DFT results

r2SCAN meta-GGA run on amorphous ternary oxide containing gallium and zinc in a mole ratio of 5 to 1, Ga atom (bonded to 4 O; 3.32 Å from the defect) at an O vacancy (charge 0; the missing O was bonded to 2 Ga and 2 Zn; nearest metals Ga at 1.5 Å, Ga at 1.7 Å, Zn at 2.5 Å, Zn at 2.6 Å and Ga at 3.3 Å) (remark: not checked against measurements; a learned potential made the glass; with the core hole its sign may differ) finished: Ga 1s binding energy shift without final-state effects, relative to the Ga average in the defect-free film = 0.24 eV, initial-state contribution to the Ga 1s binding energy shift, referenced to the same atom with no defect present = 0.04 eV
optB88-vdW//rev-vdW-DF2 run on Al(acac)Cl adsorbed on Al-terminated RuAl(100), acac: acetylacetonate (remark: the same calculation in rev-vdW-DF2 missed its lab check) finished: formation energy referenced to solid Al and gas-phase CH4, H2O, HCl and H2 = -0.39 eV
rev-vdW-DF2 run on decomposition AlH2Cl* → AlHCl* + H* over Al-terminated γ-TiAl(110) (remark: this method missed its lab check) finished: TS energy vs. gas-phase reactant = -1.96 eV
RPBE + transition-state theory with r²SCAN vibrations run on the Ir adatom on Si-terminated MnP-type IrSi(011), ideal cut, lowest-energy termination (remark: the same calculation in r2SCAN missed its lab check on pure metals' adatoms; the perfect crystal would probably distort at 0 K; the crystal distorts easily, so it may depend on the cell; may not be converged with the cell's size) finished: log10 of the surface mass-transport diffusivity δD (cm³/s) at 100 °C across [100], stoichiometric crystal = -41.3, log10 of the surface mass-transport diffusivity δD (cm³/s) at 300 °C across [100], stoichiometric crystal = -30.5, log10 of the surface mass-transport diffusivity δD (cm³/s) at 400 °C across [100], stoichiometric crystal = -27.5
transition-state theory on optB88-vdW//r²SCAN+rVV10 run on amorphous Si3N4 with 4.3 NH2 and 4.3 NH per nm², reaction [C2F3O2]* + MoO2Cl2 → Cl* + [C2F3O2]MoO2Cl at a full inhibitor layer of CF3COOH (bound by CF3COOH + NH2* → C2O2F3* + NH3; 3.4 per nm²), less one molecule per cell,, 1.16 nm² cell, gas at 10 Pa (remark: not checked against measurements; its edge-sharing tetrahedra may be unusually reactive; one patch of a glass that a learned potential made; the slab has a lower form; with estimated vibrations) finished: log10 of the site-normalised net rate (s⁻¹) at 250 °C, parallel reactions not considered = -10.2, log10 of the site-normalised net rate (s⁻¹) at 400 °C, parallel reactions not considered = -8.1, log10 of the site-normalised net rate (s⁻¹) at 550 °C, parallel reactions not considered = -6.8
PBEsol ΔSCF on r²SCAN+rVV10 geometries run on clean α-Al2O3(0001), C atom (in C4H12NSi; bonded to 3 H and N; one of 2 alike) of the adsorbed product of the step SiMe2(NMe2)2 → SiMe2(NMe2)* + NMe2*, surface coverage 0.73 nm⁻² (remark: its lab check passed, but had no case like this; the product may have lower forms) finished: C 1s binding energy (referenced to the vacuum level of the adsorbate-free surface, calibrated to one measured line) = 290.65 eV
r²SCAN+rVV10 run on free-standing Hf0.5Zr0.5O2 slab (parent phase: polar orthorhombic Pca21, orientation: (110), cation layers: 8), polar axis along c, alternating Hf and Zr planes, 2 H2O adsorbed per 37 Å² surface cell on each side (remark: not checked against measurements; sensitive to the arrangement of H; the k-mesh can miss a band edge) finished: surface ionization potential on the side where the vacuum level lies higher = 6.84 eV, ionization energy of the surface with the lower vacuum level = 6.72 eV, electron affinity of the surface with the higher vacuum level = 2.13 eV, electron affinity χ at the face with the lower vacuum level = 2.01 eV, computed band gap (counting any surface states) = 4.71 eV
optB88-vdW//r²SCAN+rVV10 run on NiAl(110) (clean surface), tetrakis(dimethylamido)hafnium adsorbed on a full inhibitor layer of aniline (bound by aniline → C6H6N* + ½ H2; 4.3 per nm²), less one molecule per cell,, supercell area of 0.92 nm² (remark: not checked against measurements; crowded by its periodic images) finished: molecular E_ads, negative for exothermic adsorption = -1.09 eV
ωB97M-V//ωB97X-D3(BJ) run on gas-phase electron-impact dissociative ionization e + ZnCl(NH2) → ZnCl⁺ + NH2 + 2e (remark: not checked against measurements) finished: thermochemical threshold at 0 K = 12.39 eV
PBE0-D3(BJ)//ωB97X-D3(BJ) run on the gas-phase dissociative ionization e⁻ + CrO2I2 → CrOI2 + O⁺ + 2 e⁻ (remark: not checked against measurements; the double hybrid and the other functionals disagree) finished: thermochemical threshold at 0 K = 17.56 eV
r²SCAN-D4/SMD//B3LYP-D4 run on Si-N cleavage reaction in the SiN_x wet etch by aqueous H3PO4 (model cluster Si(NH2)2F-NHSiH3), 1 further explicit water, etchant at 1 mol/L, associative path (remark: this method missed its lab check) finished: Gibbs free energy of association of the separated reactants into the reactant complex at 25 °C = -2.9 kJ/mol, ΔG_TS1 relative to the sum of the isolated reactants (Si–O bond making, T = 25 °C) = 2.1 kJ/mol, relative free energy ΔG of the adduct IM1 at 25 °C (separated reactants taken as zero) = -48.1 kJ/mol, ΔG‡ of TS2 (2 H transfers) measured from the separated reactants at 25 °C = -40.7 kJ/mol, ΔG(IM2) relative to isolated reactants (adduct, T = 25 °C) = -76.8 kJ/mol, G(TS3, Si-O forming) − G(separated reactants) at 25 °C = -45.8 kJ/mol
transition-state theory on r²SCAN+rVV10 run on bare Ru(0001) surface, reaction [CHO2]* + HfCp(NMe2)3 → NMe2* + [CHO2]Hf(C5H5)(NMe2)2* (HfCp(NMe2)3 = (cyclopentadienyl)tris(dimethylamido)hafnium) at a full inhibitor layer of HCOOH (bound by HCOOH → CHO2* + ½ H2; 7.6 per nm²), less one molecule per cell,, surface cell area 1.57 nm², p = 10 Pa (remark: not checked against measurements; with estimated vibrations) finished: log10 of the site-normalised net rate (s⁻¹) at 150 °C, parallel reactions not considered = -21.2, log10 of the site-normalised net rate (s⁻¹) at 250 °C, parallel reactions not considered = -18.5, log10 of the site-normalised net rate (s⁻¹) at 350 °C, parallel reactions not considered = -16.6